- Sr2ScOsO6 (P21/c): r²SCAN field gradient Vzz (Sr) -3.28 ×10²¹ V/m², field gradient's asymmetry (Sr) 0.72, quadrupole coupling size (Sr) 24.2 MHz, highest NQR line (Sr) 3.86 MHz, field gradient Vzz (Sc) 0.29 ×10²¹ V/m², field gradient's asymmetry (Sc) 0.44
- orthorhombic La<sub>2</sub>InSi<sub>2</sub> (Pbam): r²SCAN field gradient Vzz (In) -9.69 ×10²¹ V/m², field gradient's asymmetry (In) 0.65, quadrupole coupling size (In) 181 MHz, highest NQR line (In) 29.1 MHz
- monoclinic K<sub>2</sub>HgPdBr<sub>6</sub> (P2<sub>1</sub>/c): r2SCAN+rVV10 field gradient Vzz (K) -0.82 ×10²¹ V/m², field gradient's asymmetry (K) 0.59, quadrupole coupling size (K) 1.19 MHz, highest NQR line (K) 0.629 MHz
- orthorhombic CsCdAuS<sub>2</sub> (Cmme): r2SCAN+rVV10 field gradient Vzz (Cs) 3.10 ×10²¹ V/m², field gradient's asymmetry (Cs) 0.06, quadrupole coupling size (Cs) 0.257 MHz, highest NQR line (Cs) 0.055 MHz, field gradient Vzz (Cd) 5.83 ×10²¹ V/m², field gradient's asymmetry (Cd) 0.02
- monoclinic Hg<sub>3</sub>SnTe<sub>2</sub>Cl<sub>6</sub> (C2/m): r2SCAN+rVV10 field gradient Vzz (Sn) -1.49 ×10²¹ V/m², field gradient's asymmetry (Sn) 0.28, field gradient Vzz (Te) -28.6 ×10²¹ V/m², field gradient's asymmetry (Te) 0.64
- Li8CeO6 (R-3): r²SCAN field gradient Vzz (Ce) -12.4 ×10²¹ V/m², field gradient's asymmetry (Ce) 0.00, field gradient Vzz (O) -1.69 ×10²¹ V/m², field gradient's asymmetry (O) 0.37, quadrupole coupling size (O) 1.05 MHz, highest NQR line (O) 0.307 MHz
- orthorhombic bismuth metasilicate (Cmc2<sub>1</sub>): r²SCAN field gradient Vzz (Bi) -48.2 ×10²¹ V/m², field gradient's asymmetry (Bi) 0.42, quadrupole coupling size (Bi) 491 MHz, highest NQR line (Bi) 80.7 MHz, field gradient Vzz (Si) -4.08 ×10²¹ V/m², field gradient's asymmetry (Si) 0.54
- tetragonal CaNi<sub>2</sub>Zn<sub>2</sub> (I4/mmm): r²SCAN field gradient Vzz (Ca) 0.86 ×10²¹ V/m², field gradient's asymmetry (Ca) 0.00, quadrupole coupling size (Ca) 0.845 MHz, highest NQR line (Ca) 0.181 MHz
- monoclinic GeCl<sub>2</sub> (germanium dichloride) (C2/c): r2SCAN+rVV10 field gradient Vzz (Ge) 10.6 ×10²¹ V/m², field gradient's asymmetry (Ge) 0.99, quadrupole coupling size (Ge) 50.1 MHz, highest NQR line (Ge) 7.65 MHz, field gradient Vzz (Cl) 12.9 ×10²¹ V/m², field gradient's asymmetry (Cl) 0.87
- tetragonal Sc<sub>5</sub>Al (P4/mmm): r²SCAN field gradient Vzz (Al) -1.13 ×10²¹ V/m², field gradient's asymmetry (Al) 0.00, quadrupole coupling size (Al) 3.99 MHz, highest NQR line (Al) 1.20 MHz
- orthorhombic ScMg<sub>2</sub>Au (Cmcm): r²SCAN field gradient Vzz (Sc) 3.23 ×10²¹ V/m², field gradient's asymmetry (Sc) 0.00, quadrupole coupling size (Sc) 17.2 MHz, highest NQR line (Sc) 3.68 MHz, field gradient Vzz (Mg) -0.92 ×10²¹ V/m², field gradient's asymmetry (Mg) 0.16
- Zn2Te3O8 (C2/c): r²SCAN field gradient Vzz (Zn) 2.79 ×10²¹ V/m², field gradient's asymmetry (Zn) 0.59, quadrupole coupling size (Zn) 8.23 MHz, highest NQR line (Zn) 2.33 MHz